Computed values

formula & system & functional & remark & result \\
\hline
SiO2 on Si0.75Ge0.25(110) strained to the silicon lattice & Si dangling bond (backed by three Si, a centre of the Pb family) near the interface, 1.0 Å into the Si0.75Ge0.25 from interface 1 & HSE06 hybrid DFT & one site in one model; this method failed its lab check on Si and SiC & transition level above valence band of Si0.75Ge0.25 (0/-1) 0.64 eV; transition level below conduction band of Si0.75Ge0.25 (0/-1) 0.25 eV; transition level above valence band of amorphous SiO2 (0/-1) 4.46 eV; transition level below conduction band of amorphous SiO2 (0/-1) 3.02 eV \\
Si vacancy with added H near the interface of HfO2/SiO2 on Si0.75Ge0.25(001) strained to Si & 3.1 Å into the Si0.75Ge0.25 from interface 1, the upper (001) face of Si0.75Ge0.25 against SiO2 & HISS & one site in one model; a metastable level in HSE06; an unsure charge correction; the same calculation in HSE06 missed its lab check & transition level above valence band of Si0.75Ge0.25 (-3/-4) 0.03 eV \\